First-principles data

[r2SCAN+rVV10] H-passivated GaN(0001), neutral Zn atom on Ga's site, H on 3 of every 4 surface atoms, 1.05 nm² slab cell (remark: the polar slab has an unscreened field): Bader charge of the Zn atom (in the top atomic layer (a covered site)) = 1.05 e, Bader charge of the Zn atom (in the top atomic layer (a threefold site)) = 1.11 e, Bader charge of the Zn atom (in the third atomic layer) = 1.12 e, Bader charge of the Zn atom (in the fifth atomic layer) = 1.13 e
[r2SCAN with semicore states] a-InGaZnO₄ at a low density of 5.53 g/cm³, Zn atom (bonded to 4 O at 1.93 to 2.10 Å), pristine, quenched model 3 (remark: such values missed their lab check; a learned potential made the glass): ⁶⁷Zn quadrupolar coupling constant C_Q = 22.0 MHz
[scalar-relativistic ωB97M-V] Br–I pair (neutral atoms, isolated), lowest-energy state found, with respect to the isolated atoms (remark: not checked against measurements): pair potential V(r) at r = 0.7 Å = 928.9 eV, pair potential V(r) at r = 0.8 Å = 565.4 eV, pair potential V(r) at r = 0.9 Å = 352.9 eV, pair potential V(r) at r = 1 Å = 228.9 eV, pair potential V(r) at r = 1.1 Å = 153.0 eV, pair potential V(r) at r = 1.2 Å = 103.8 eV
[r2SCAN on HSE06 geometries] sinoite (Si₂N₂O), oxygen divacancy (V_O–V_O), charge -1, spin 1/2, about Cs symmetry, nucleus: Si with 1 O at 1.64 Å and 3 N at 1.72 to 1.74 Å, 3.07 Å from the atom with the most spin, mean of 2 alike: Voronoi atomic spin population ρ = 0.002 electrons
[r2SCAN-D4/SMD//B3LYP-D4] H₃PO₄-assisted Si(NHSiH₃)₂(NH₂)-NH₂ + H2O reaction (aqueous Si–N cleavage, silicon nitride cluster model), 3 extra explicit H2O, [etchant] = 1 M, associative pathway (remark: this method missed its lab check; ωB97M-V's Si-N barriers are far below those from measured etch rates): Δ‡G at 25 °C (greatest increase from the reactants or any preceding local minimum, counting those off the path) = 67.5 kJ mol⁻¹, per-bond log10 TST rate (rate in s⁻¹) for 1 M etchant at T = 25 °C = 1.0
[harmonic transition-state theory on optB88-vdW//rev-vdW-DF2] reaction MoCp2* + H* → Mo(Cp)* + CpH* on Mo(321) (remark: the same calculation in rev-vdW-DF2 missed its lab check on barriers; the saddle is only one stage's, and another may be higher; the barrier may be far too high, as the path may not begin at the reactant's lowest pose; DFT didn't follow the whole path; the saddle is mainly another motion than the bond's breaking): log10(k_f/s⁻¹) at 200 °C, per site at unit coverages = -2.4, log10(k_f/s⁻¹) at 300 °C, per site at unit coverages = 0.3, log10(k_f/s⁻¹) at 400 °C, per site at unit coverages = 2.2, log10 of the reverse rate constant in s⁻¹ at 300 °C, per site at unit coverages = 6.0
[PBEsol ΔSCF on r2SCAN geometries] bixbyite In₂O₃ (Ia-3), tungsten–oxygen defect pair (W_In–Oᵢ), charge +3, on the In site with 6 O at 2.13 to 2.23 Å, atom: W with 7 O at 1.87 to 2.06 Å, part of the defect (remark: such values missed their lab check, which had only other elements): W 4f BE shift referenced to the tungsten-on-indium defect with charge +3 = 0.08 eV
[DLPNO-CCSD(T)/CBS//B3LYP-D4 plus ωB97M-V/SMD solvation] Si–Cl bond-breaking reaction of SiH₃-Cl with HF in water, 3 extra explicit H2O, [etchant] = 1 M, associative pathway (remark: this method missed its lab check; the change with temperature is unreliable; rough, as its top isn't a saddle): per-bond log10 TST rate (rate in s⁻¹) for 1 M etchant at T = 80 °C = 5.6
[transition-state theory on HSE06-D3(BJ)//r2SCAN+rVV10] OH-terminated amorphous SiO₂ (4.1 OH nm⁻²), reaction [C6H14Si]H* + RuO4 → [C6H14Si]ORuO2(OH)* at a full inhibitor layer of butyl(dimethylamino)dimethylsilane (bound by SiMe2(nBu)(NMe2) + H* → SiC6H15* + C2H7N; 2.1 per nm²), 1.45 nm² supercell, gas pressure 10 Pa (remark: not checked against measurements; its electronic state is in doubt; one patch of a glass that a learned potential made; the slab has a lower form; with estimated vibrations): Arrhenius activation energy for reaction from the adsorbed state (250 °C) = 0.89 eV, log10 of the rate constant from the adsorbed state in s⁻¹ at 250 °C = 4.1, log10(k_−1/s⁻¹) for the reverse step at 250 °C = -7.9, lg(r_f / s⁻¹) per site, reverse reaction excluded, T = 250 °C = -2.0
[ωB97M-V//ωB97X-D3(BJ)] gaseous PtMe3, name: trimethylplatinum: E(cation//cation) − E(cation//neutral) = -1.08 eV, anion relaxation energy (E_relaxed − E_neutral geometry) = -0.88 eV
[DFT-r2SCAN] CuAu-I ordered InGaAs2 (P-4m2), In on As's site, net spin 1 μB at charge +1 and 0 μB at charge 0 (remark: such barriers missed their lab check, and real ones can be far lower): classical electron capture barrier at charge +1 from the configuration coordinate diagram = 0.00 eV, ΔE_b for hole capture, q = 0 (classical, from potential energy curves along the configuration coordinate) = 0.01 eV
[rev-vdW-DF2//r2SCAN+rVV10] 2×1-reconstructed Si(001), otherwise H-terminated, reaction Ge2H6(g) → GeH3* + GeH3* (dissociative adsorption) at neighbouring atoms of two dimers in one row (bare Si and bare Si), 2.36 nm² surface cell (remark: not checked against measurements): precursor-state adsorption energy before reaction (negative = bound) = -0.45 eV, ΔE_rxn from the separated reactants to the product = -2.71 eV
[rev-vdW-DF2] H₂ on acac-precovered Ir(111) (1.9 acac/nm²), 1.61 nm² cell, acac: acetylacetonate (remark: this method missed its lab check on clean surfaces; an adsorbed state may be short-lived): surface binding energy of the adsorbate, E_b (negative if bound) = -0.10 eV
[DFT (LDA)] layered hexagonal (held flat) AlN with B on 8.33% of the cation sites, clamped to the wurtzite phase's (0001) plane at +2% biaxial strain, one quasi-random Al44B4N48 cell (remark: not checked against measurements): unit-cell edge length a = 3.107 Å, lattice parameter c = 4.380 Å
[ωB97M-V/SMD//B3LYP-D4 with no outer waters] [MoO₂(C₆H₇O₇)(OH)] in aqueous solution, distorted octahedral, singlet, ligand bound by 1 alcohol O and 2 carboxyl O, protonated at carboxyl O ×3; ligand, in any protonation state: citrate: Wiberg bond order from Mo to the ligand's alcohol O = 0.67, WBI_min(Mo–O_carboxyl) = 0.16, highest Wiberg bond index for coordination of the ligand's carboxyl oxygen to molybdenum = 0.17, smallest Mo–O(oxo) WBI = 1.70, highest WBI among the Mo–oxo bonds = 1.72, Mo-OH bond order (Wiberg) = 0.78
[HISS] N-for-O substitution in amorphous Ga-Zn oxide with 2 Ga to every 1 Zn, O site originally coordinated by two Ga at 1.81 and 1.88 Å and one Zn at 1.99 Å (remark: a learned potential made the glass; not checked against measurements, and a related check on crystals missed; a single hole may be bound too weakly; one site in one model): donor level (0/1+) below E_c = 2.40 eV, acceptor level (1-/0) below E_c = 1.19 eV, donor level (0/1+) above E_v = 1.87 eV, acceptor level (1-/0) above E_v = 3.07 eV
[DFT-r2SCAN] amorphous In-Ga-Zn oxide (In:Ga:Zn = 1:1:4), O atom (bonded to 1 In and 3 Zn; 3.97 Å from the defect) at an O vacancy (charge 0; the missing O was bonded to 1 In, 1 Ga and 1 Zn; nearest metals Ga at 1.4 Å, In at 1.8 Å, Zn at 2.5 Å, In at 3.5 Å and In at 3.5 Å) (remark: such values missed their lab check; a learned potential made the glass): ¹⁷O quadrupolar coupling constant C_Q = -2.61 MHz, η (EFG) = 0.72
[RPBE//rev-vdW-DF2] the reaction Ni(iPr-dad)2(g) + Al(CH3CH(CH2)CH3)3(g) → NiAl(s) + 8 CH3CCH(g) + 4 HCN(g) + 23/2 H2(g), iPr-dad: 1,4-diisopropyl-1,4-diazabutadiene (remark: this method missed its lab check, putting depositions too far uphill): ΔE_elec of reaction = 22.12 eV, ΔG at 200 °C with each gas at 1 bar = 3.19 eV, ΔG at 300 °C with each gas at 1 bar = -0.05 eV, ΔG at 400 °C with each gas at 1 bar = -3.29 eV
[transition-state theory on optB88-vdW//r2SCAN+rVV10] Ru(0001) (clean surface), reaction RuCp2 → C10H9Ru* + H* (by C-H scission; RuCp2 = bis(cyclopentadienyl)ruthenium) at a full inhibitor layer of butanethiol (bound by BuSH → C4H9S* + ½ H2; 5.7 per nm²), less one molecule per cell,, 1.57 nm² supercell, gas pressure 10 Pa (remark: not checked against measurements; an unconfirmed saddle; assumes that the H is carried off; with estimated vibrations): log10 of the net rate per site in s⁻¹ at 150 °C, ignoring competing reactions = -7.0, log10 of the net rate per site in s⁻¹ at 250 °C, ignoring competing reactions = -5.7, log10 of the net rate per site in s⁻¹ at 350 °C, ignoring competing reactions = -4.8
[r2SCAN + a Boltzmann size-effect model] Ta₂Be (I4/mcm), single-crystalline, (110) top surface, I ∥ [001], specularity parameter p = 0 at all surfaces (remark: not checked against measurements; its bulk resistivity comes from a calculation that missed its lab check): thin-film resistivity at 295 K and 5 nm thickness = 29.4 uOhm cm, thin-film resistivity at 295 K and 10 nm thickness = 26.0 uOhm cm, thin-film resistivity at 295 K and 20 nm thickness = 24.3 uOhm cm
[ωB97M-V/SMD//B3LYP-D4] transition state 3 for aqueous-phase rupture of the Si–N bond by HF in a Si(NH₂)(OH)₂-N(SiH₃)₂ cluster representing silicon nitride, 3 further explicit waters, etchant at 1 mol/L, associative path; at this point: 2 H transfers: Si–N(leaving group) Wiberg bond index = 0.41, intrinsic atomic orbital (IAO) charge on the Si center = 1.88 e, IAO partial charge of the leaving nitrogen atom = -1.09 e
[RPBE] S at the Mo(110)/β-Si₃N₄(0001) coincidence interface, Γ = 1/1.05 atoms/nm², 15:2 interface supercell, twisted by 19.5°, Si₃N₄ lattice strained 3.6% and 1.5% (remark: the same calculation in r2SCAN missed its lab check; an idealized interface, with no sites tried inside the Si3N4; the fracture surfaces are metastable): ΔW_sep per solute atom (Rice-Wang), solute on the Mo fracture surface, negative for embrittlement = -1.97 eV
[DFT-r2SCAN] amorphous indium-zinc oxide (1:3 In:Zn), O atom (bonded to 1 In and 3 Zn; 3.01 Å from the defect) at an O vacancy (charge 0; the missing O was bonded to 2 In and 2 Zn; nearest metals In at 1.7 Å, Zn at 2.3 Å, In at 2.5 Å, Zn at 2.6 Å and Zn at 3.1 Å) (remark: such values missed their lab check; a learned potential made the glass; it may ionize in a larger cell; includes a lasting rearrangement of the glass): ¹⁷O quadrupolar coupling constant C_Q = 2.64 MHz, η (EFG) = 0.71
[PBEsol ΔSCF on HSE06 geometries] amorphous ZrO2 on amorphous Al2O3, O atom (bonded to 1 H at 0.96 Å and 3 Zr at 2.21 to 2.40 Å; bonded to the added H; 0.5 Å into the amorphous ZrO2 from the interface) at interstitial H (charge +1; at the interface) in a stack (remark: atoms' shifts narrowly missed their lab check; one small model of the interface): ΔE_B(O 1s) relative to the same atom in the defect-free system = 2.43 eV, O 1s initial-state shift referenced to the same atom without the defect = 1.61 eV, final-state term of ΔE_B(O 1s) relative to the same atom in the defect-free model = 0.82 eV
[r2SCAN+rVV10] clean C54-TiSi₂(001) slab, Si atom (bonded to N and 3 C) of intact adsorbed SiMe3(NMe2), adsorbed at an areal density of 0.64/nm² (remark: the thin slab distorts; the surface is metastable, as it has a lower form; a bond of the surface opens): bond distance R(Si–N) = 1.83 Å, shortest Si–C bond = 1.86 Å, max. Si-C bond distance = 1.88 Å, z − z(top heavy atom of the adsorbate-free surface) = 3.5 Å
[r2SCAN + transition-state theory with r2SCAN vibrations] the Ni vacancy on Ni/Si-terminated δ-Ni2Si(101), ideal cut, lowest-energy termination (remark: this method missed its lab check on pure metals' adatoms): log10 of the [010]-direction defect diffusion coefficient in cm²/s at 300 °C = -9.3, common logarithm of the surface mass-transport product δD (cm³/s) for diffusion along [010] in stoichiometric material at 100 °C = -26.6, common logarithm of the surface mass-transport product δD (cm³/s) for diffusion along [010] in stoichiometric material at 300 °C = -20.7, common logarithm of the surface mass-transport product δD (cm³/s) for diffusion along [010] in stoichiometric material at 400 °C = -19.1
[HSE06-D3(BJ)//r2SCAN+rVV10] OH-terminated amorphous Al₂O₃ (7.2 OH nm⁻²), reaction O-[C3H9Si]* + MoOF4 → O-MoOF3* + [C3H9Si]F at a full inhibitor layer of (dimethylamino)trimethylsilane (bound by SiMe3(NMe2) + H* → SiC3H9* + C2H7N; 2.7 per nm²), 1.11 nm² supercell (remark: not checked against measurements; an unconfirmed saddle; one patch of a glass that a learned potential made; the slab has a lower form): transition-state energy relative to the separated reactants = 0.35 eV, reaction barrier from the adsorbed state = 1.07 eV
[r2SCAN+rVV10] m-phase HfO₂ with P21/c symmetry, on a (001) polar-phase template at -2% epitaxial strain, each phase in its own minimum-energy orientation (remark: not checked against measurements): mean static k value at fixed strain = 16.5, clamped out-of-plane static dielectric constant with the long axis normal to the film and the 2-fold axis in-plane = 14.3, orientationally averaged ε_∞ = 4.62, lowest principal low-frequency permittivity at constant strain, electronic plus ionic = 13.8, middle principal static relative permittivity at fixed strain = 17.4, largest principal static dielectric constant at fixed strain = 18.4
[PBE0-D3(BJ)] gaseous [NiCl2]2 (remark: a ground state's spin is unsure): electric dipole moment = 0.06 D, E_HOMO = -8.93 eV, theoretical ΔE_HOMO-LUMO = 4.58 eV, ZPE = 14.9 kJ mol⁻¹, standard-state entropy at 298 K = 422 J/(mol K), harmonic wavenumber of the strongest infrared band = 440 cm⁻¹
[r2SCAN with HSE06 band edges] ordered PbZr₀.₅Ti₀.₅O₃ (R3m), phosphorus-for-oxygen substitution (P_O), 9b site bonded to 1 Zr, 1 Ti and 1 Pb, average bond length 2.19 Å (remark: a further charge may be stable; this method missed its lab check): highest stable charge q = 5 e, q_min (lowest stable charge state) = -1 e
[r2SCAN on HSE06 geometries] β-Si3N4 (P63/m), Al on Si's site next to C on N's site, charge +1, spin 1/2, on the N site with 3 Si at a mean 1.73 Å, about C1 symmetry: total spin population on the Al atoms = 0.06 electrons, total spin population on the C atoms = 0.58 electrons, total spin population on the N atoms = 0.31 electrons, total spin population on the Si atoms = 0.05 electrons
[DD-PBE0] chlorine interstitial (Cl_i) in a-In-Ga-Zn-O with In:Ga:Zn = 10:1:1, where at net charge -1 it sits as a chloride ion forming 2.68 Å, 2.75 Å and 2.82 Å Cl–In bonds, electron chemical potential at the CBM, referred to (1/2)Cl₂ (remark: a learned potential made the glass; not checked against measurements; one site in one model): energy of formation for charge state -1 = -0.50 eV